Q: What does rev-vdW-DF2//r2SCAN+rVV10 give for the reaction [C4H7O]* + Mo(cht)(CO)3 → [C4H7O]Mo(cht)(CO)2* + CO (Mo(cht)(CO)3 = tricarbonyl(cycloheptatriene)molybdenum) at a full inhibitor layer of butanal (bound by butanal → C4H7O* + ½ H2; 4.0 per nm²) on bare tungsten(110) (1.48 nm² cell) (remark: not checked against measurements; a spectator ligand has slipped on or left its metal; an unconfirmed saddle; the top may be a constrained point on the way into the layer)?
A: The ΔETS (vs. separated reactants) is 2.09 eV and the activation energy from the adsorbed state is 2.53 eV.

Q: What does transition-state theory on optB88-vdW//r2SCAN+rVV10 give for the reaction C7H5O2* → C7H5O* + O* at a full inhibitor layer of benzoic acid (bound by PhCOOH → C7H5O2* + ½ H2; 5.4 per nm²) on bare copper(111) (1.48 nm² cell) (remark: r2SCAN+rVV10 missed its lab check on layers' densities and losses; other bonds change too; the products may lie far above their lowest places; with estimated vibrations)?
A: The decadic logarithm of the reverse reaction rate constant, k in s⁻¹, at 250 °C is 10.5.

Task: estimate the r2SCAN+rVV10 result for the reaction Ru(tmm)(CO)3 → Ru(tmm)(CO)2* + CO* (Ru(tmm)(CO)3 = tricarbonyl(trimethylenemethane)ruthenium) at a full inhibitor layer of acetone (bound by acetone → C3H5O* + ½ H2; 4.4 per nm²), less one molecule per cell, on bare Ru(0001) (1.57 nm² cell) (remark: not checked against measurements; a lower path may exist; from a constrained structure, not a true saddle; the inhibitors move aside, over an unknown barrier; the top may be a constrained point on the way into the layer).
Answer: ΔETS (vs. separated reactants) -0.03 eV and transition-state energy difference between the inhibited and uninhibited surfaces (inhibited − uninhibited, each at its best site) 3.91 eV

Task: estimate the RPBE//r2SCAN+rVV10 result for the reaction Mn(EtCp)2 → Mn(EtCp)* + EtCp* (Mn(EtCp)2 = bis(ethylcyclopentadienyl)manganese) on TiN (100), bare (1.16 nm² cell) (remark: r2SCAN+rVV10 missed its lab check on barriers; a higher saddle may lie on the way; a lower path may exist; a structure isn't fully relaxed; crowded by its periodic images; the gas's spin state is unsure).
Answer: ΔETS (vs. separated reactants) 0.60 eV

Q: What does r2SCAN+rVV10 give for the reaction Mo(CO)6 → MoC6O6* (in which its C bonds to the surface's O) on aminated monoclinic HfO2(001), with 3.8 bridging NH2 and 3.8 bridging OH per nm² (1.06 nm² cell) (remark: not checked against measurements; the slab has a lower form)?
A: The reaction energy before product desorption, relative to the separated reactants is -0.37 eV.

Q: What does transition-state theory on HSE06-D3(BJ)//r2SCAN+rVV10 give for the reaction O-H* + NiCp2 → O-Ni(C5H5)* + CpH (NiCp2 = bis(cyclopentadienyl)nickel) on methylated amorphous SiO2 (a model of SiOCH), with 2.8 Si-CH3 and 1.4 OH per nm² (1.45 nm² cell, gas at 10 Pa) (remark: not checked against measurements; one patch of a glass that a learned potential made; the slab may have a lower form)?
A: The −kB d ln k_des/d(1/T) of the gaseous product at 250 °C is 0.47 eV and the log10[k_des(product) (s⁻¹)] at 250 °C is 12.3.

Q: What does transition-state theory on rev-vdW-DF2//r2SCAN+rVV10 give for the reaction Ru(EtCp)2 → Ru(EtCp)* + EtCp* (Ru(EtCp)2 = bis(ethylcyclopentadienyl)ruthenium) at a full inhibitor layer of butylphosphonic acid (bound by BuPO3H2 → PC4H10O3* + ½ H2; 5.4 per nm²) on bare cobalt(0001) (1.47 nm² cell, gas at 10 Pa) (remark: not checked against measurements; a surface atom is drawn up, over an unknown barrier; from a constrained structure, not a true saddle; the top may be a constrained point on the way into the layer; with estimated vibrations)?
A: The Arrhenius parameter Ea for the rate constant from the adsorbed state at 250 °C is 4.92 eV, the log10 of the rate constant from the adsorbed state in s⁻¹ at 250 °C is -34.3 and the log10 γ (γ = reaction probability per collision) at 250 °C is -49.4.

Task: estimate the transition-state theory on optB88-vdW//r2SCAN+rVV10 result for the reaction N-H* + Ru(EtCp)2 → N-Ru(EtCp)* + EtCpH (Ru(EtCp)2 = bis(ethylcyclopentadienyl)ruthenium) at a full inhibitor layer of (3-aminopropyl)triethoxysilane (bound by APTES → SiC9H22NO3* + H*; 1.7 per nm²), less one molecule per cell, on amorphous Si₃N₄ film surface with NH₂ and NH site densities of 4.3 and 4.3 nm⁻², respectively (1.16 nm² cell, gas at 10 Pa) (remark: not checked against measurements; its edge-sharing tetrahedra may be unusually reactive; one patch of a glass that a learned potential made; the separated products may be too high; the slab has a lower form; with estimated vibrations).
Answer: −kB d ln k_des/d(1/T) of the gaseous product at 250 °C 1.05 eV and log10[k_des(product) (s⁻¹)] at 250 °C 8.3

Q: What does transition-state theory on r2SCAN+rVV10 give for the reaction Mo(CO)3(cht·H)* + H2 → Mo(CO)2(cht·H)(H2)* + CO on amorphous WO3 with 4.1 OH per nm² (a model of tungsten's native oxide), carrying the product of O-H* + Mo(cht)(CO)3 → O-Mo(CO)3(cht·H)* (1.46 nm² cell, gas at 10 Pa) (remark: not checked against measurements; one patch of a glass that a learned potential made; the precursor's own reaction is doubtful; with estimated vibrations)?
A: The log10 of the frequency factor for reaction of the adsorbed molecule in s⁻¹ at 250 °C is 11.9 and the log10 of the rate constant from the adsorbed state in s⁻¹ at 250 °C is -2.3.